{"compound": "Zr3FeN(1 1 0) slab", "space_group": "#63", "system": "d_slab = 9.3 Å", "method": "DFT (r2SCAN)", "work function [eV]": 3.0}
{"compound": "SrAuSbSe3", "space_group": "#11", "system": "Na replacing Sr, 1 out of 4", "method": "DFT (r2SCAN)", "cell length a [Å]": 8.230, "lattice parameter b [Å]": 4.045, "unit-cell edge length c [Å]": 10.01, "mean dopant-site bond length (CN = 9) [Å]": 3.259, "relative change in volume per atom [%]": 0.283}
{"compound": "chalcopyrite AgGaS2", "space_group": "#122", "system": "Pd replacing Ag, x_Pd = 25%", "measured": "undoped AgGaS2 (chalcopyrite, I-42d): band gap = 2.7 eV (298 K)", "method": "DD-RSH-CAM", "calculated largest gap near E_F [eV]": 2.560, "calculated gap between the highest occupied and lowest unoccupied levels [eV]": 2.560, "cell spin magnetic moment [Bohr magnetons]": 1, "largest atomic spin magnetic moment [Bohr magnetons]": 0.743}
{"compound": "CsCrVCl6", "space_group": "#149", "system": "neutral vacant Cl site, 27-atom host supercell, chemical potentials taken from the elemental phases", "method": "hybrid DFT (HSE06)", "remark": "doubtful: it includes the strain energy of another functional's geometry", "defect formation energy [eV]": 2.2}
{"compound": "CrB-type NbB", "space_group": "Cmcm", "system": "O substituting for B, 1 in 14", "method": "DFT (r2SCAN)", "cell length a [Å]": 3.263, "lattice parameter b [Å]": 8.914, "unit-cell edge length c [Å]": 3.166, "mean dopant-site bond length (CN = 2) [Å]": 2.082, "relative change in volume per atom [%]": 0.819}
{"compound": "Mg4Ag5Bi(1 1 0) slab", "space_group": "#123", "system": "d_slab = 9.5 Å", "method": "r2SCAN+D4+SOC", "remark": "doubtful: it includes the strain energy of another functional's geometry", "specific surface energy [J m-2]": 0.8}
{"compound": "Cs3ClBr2", "space_group": "#164", "method": "hybrid DFT (HSE06)", "calculated largest gap near E_F [eV]": 5.571, "calculated gap between the highest occupied and lowest unoccupied levels [eV]": 5.571}
{"compound": "NpRh3", "space_group": "#166", "method": "MACE-MPA-0 (machine-learned potential)", "B_0 [GPa]": 213}
{"compound": "Zr4AlN2", "space_group": "Cmcm", "method": "hybrid DFT (HSE06)", "near-Fermi-level density of states (DOS, window half-width ≈ 0.4 eV) [states/eV per atom]": 0.326}
{"compound": "MgZrN2(1 1 0) slab", "space_group": "#141", "system": "d_slab = 7.9 Å", "method": "hybrid DFT (HSE06)", "electron affinity [eV]": 2.5}
{"compound": "ZrNbW4", "space_group": "#216", "system": "Hf replacing W, 1 out of 16", "method": "hybrid DFT (HSE06)", "ΔE_sub [eV]": 0.5}
{"compound": "MnIrPt2", "space_group": "#123", "system": "neutral Mn antisite on the Pt site, 32-atom host supercell, chemical potentials taken from the elemental phases", "method": "DFT (LDA)", "remark": "doubtful: it includes the strain energy of another functional's geometry", "defect formation energy [eV]": 0.3}